Computed values

GaAlN₂ (Pmc2₁) / HSE06 / calculated E_gap: 4.3 eV